Computed values

RuCoSi (P4/nmm) was studied in SevenNet-l3i5 (machine-learned potential), where its min. optical phonon freq. at Γ (imag. as negative) equals 93.68 cm-1.